DFT results

When CuBr (Fm-3m, cubic) is calculated with r²SCAN, the ⟨V_Bader⟩(Cu) is 13.2 Å³ and the ⟨V_Bader⟩(Br) is 25.2 Å³. When Ba3PdIn3 (C2/m, monoclinic) is calculated with r²SCAN, the ⟨V_Bader⟩(Ba) is 32.5 Å³, the ⟨V_Bader⟩(Pd) is 29.3 Å³ and the ⟨V_Bader⟩(In) is 40.2 Å³. When Y4Rh3Ge (Pmm2, orthorhombic) is calculated with r²SCAN, the ⟨V_Bader⟩(Y) is 16.0 Å³, the ⟨V_Bader⟩(Rh) is 27.6 Å³ and the ⟨V_Bader⟩(Ge) is 26.4 Å³. We ran r²SCAN on PtCu4Ga (P-3m1) and found that its ⟨V_Bader⟩(Pt) is 18.3 Å³, its ⟨V_Bader⟩(Cu) is 11.4 Å³ and its ⟨V_Bader⟩(Ga) is 12.1 Å³. We ran r²SCAN on Y5Sc4Rh4 (I4/m, tetragonal) and found that its ⟨V_Bader⟩(Y) is 19.1 Å³, its ⟨V_Bader⟩(Sc) is 14.3 Å³ and its ⟨V_Bader⟩(Rh) is 36.1 Å³. When Ca2Ag2Ge (C2/c, monoclinic) is calculated with r²SCAN, the ⟨V_Bader⟩(Ca) is 14.7 Å³, the ⟨V_Bader⟩(Ag) is 26.8 Å³ and the ⟨V_Bader⟩(Ge) is 31.0 Å³. When CuSbSe2 (R3m, rhombohedral) is calculated with r2SCAN+rVV10, the ⟨V_Bader⟩(Cu) is 14.2 Å³, the ⟨V_Bader⟩(Sb) is 22.7 Å³ and the ⟨V_Bader⟩(Se) is 28.2 Å³. When La4AlSi3 (Pmm2, orthorhombic) is calculated with r²SCAN, the ⟨V_Bader⟩(La) is 26.3 Å³, the ⟨V_Bader⟩(Al) is 22.9 Å³ and the ⟨V_Bader⟩(Si) is 29.0 Å³. We ran r2SCAN+rVV10 on MgGa2Cl6 (C2/c, monoclinic) and found that its ⟨V_Bader⟩(Mg) is 5.8 Å³, its ⟨V_Bader⟩(Ga) is 15.1 Å³ and its ⟨V_Bader⟩(Cl) is 31.6 Å³. We ran r²SCAN on Ag4SeF3 (I4/mmm, tetragonal) and found that its ⟨V_Bader⟩(Ag) is 17.8 Å³, its ⟨V_Bader⟩(Se) is 21.8 Å³ and its ⟨V_Bader⟩(F) is 12.1 Å³. When GaPO2S2 (C2) is calculated with r²SCAN, the ⟨V_Bader⟩(Ga) is 11.1 Å³, the ⟨V_Bader⟩(P) is 6.0 Å³, the ⟨V_Bader⟩(O) is 16.4 Å³ and the ⟨V_Bader⟩(S) is 30.9 Å³. When paracostibite (CoSbS) is calculated with r²SCAN, the ⟨V_Bader⟩(Co) is 11.5 Å³, the ⟨V_Bader⟩(Sb) is 20.5 Å³ and the ⟨V_Bader⟩(S) is 18.5 Å³. When LaPd5Sn (P4/mmm, tetragonal) is calculated with r²SCAN, the ⟨V_Bader⟩(La) is 18.1 Å³, the ⟨V_Bader⟩(Pd) is 19.4 Å³ and the ⟨V_Bader⟩(Sn) is 17.0 Å³. When V2Co9Ga (P4/mmm, tetragonal) is calculated with r²SCAN, the ⟨V_Bader⟩(V) is 9.1 Å³, the ⟨V_Bader⟩(Co) is 11.4 Å³ and the ⟨V_Bader⟩(Ga) is 11.3 Å³. We ran r2SCAN+rVV10 on C16H11NO2 (P-1, triclinic) and found that its ⟨V_Bader⟩(C) is 10.0 Å³, its ⟨V_Bader⟩(H) is 6.3 Å³, its ⟨V_Bader⟩(O) is 16.1 Å³ and its ⟨V_Bader⟩(N) is 16.4 Å³. When RbCoOs2O8 (C2/m) is calculated with r2SCAN+U, the ⟨V_Bader⟩(Rb) is 26.0 Å³, the ⟨V_Bader⟩(Co) is 8.8 Å³, the ⟨V_Bader⟩(Os) is 13.9 Å³ and the ⟨V_Bader⟩(O) is 16.3 Å³. We ran r²SCAN on LiBaScSe3 (Cmcm, orthorhombic) and found that its ⟨V_Bader⟩(Li) is 3.3 Å³, its ⟨V_Bader⟩(Ba) is 26.9 Å³, its ⟨V_Bader⟩(Sc) is 11.1 Å³ and its ⟨V_Bader⟩(Se) is 35.5 Å³. We ran r²SCAN on Sr4ZnSn8 (Pmm2, orthorhombic) and found that its ⟨V_Bader⟩(Sr) is 21.1 Å³, its ⟨V_Bader⟩(Zn) is 20.3 Å³ and its ⟨V_Bader⟩(Sn) is 37.7 Å³. When CoRu7 (P-6m2, hexagonal) is calculated with r²SCAN, the ⟨V_Bader⟩(Co) is 10.3 Å³ and the ⟨V_Bader⟩(Ru) is 13.6 Å³. We ran r2SCAN+U on K2Cr(CO3)(PO4) (P21/m, monoclinic) and found that its ⟨V_Bader⟩(K) is 18.3 Å³, its ⟨V_Bader⟩(Cr) is 8.2 Å³, its ⟨V_Bader⟩(C) is 3.4 Å³, its ⟨V_Bader⟩(P) is 2.9 Å³ and its ⟨V_Bader⟩(O) is 15.8 Å³. When Fe3Al (R-3m, rhombohedral) is calculated with r²SCAN, the ⟨V_Bader⟩(Fe) is 13.2 Å³ and the ⟨V_Bader⟩(Al) is 9.5 Å³. When ScMgGaAl (Pmmm) is calculated with r²SCAN, the ⟨V_Bader⟩(Sc) is 12.5 Å³, the ⟨V_Bader⟩(Mg) is 6.5 Å³, the ⟨V_Bader⟩(Ga) is 28.2 Å³ and the ⟨V_Bader⟩(Al) is 25.6 Å³. When Rh2HfGe (I4/mmm, tetragonal) is calculated with r²SCAN, the ⟨V_Bader⟩(Rh) is 17.1 Å³, the ⟨V_Bader⟩(Hf) is 12.0 Å³ and the ⟨V_Bader⟩(Ge) is 15.0 Å³. When MnSbSe2Cl (C2/m) is calculated with r2SCAN+rVV10, the ⟨V_Bader⟩(Mn) is 12.1 Å³, the ⟨V_Bader⟩(Sb) is 24.1 Å³, the ⟨V_Bader⟩(Se) is 28.2 Å³ and the ⟨V_Bader⟩(Cl) is 30.4 Å³.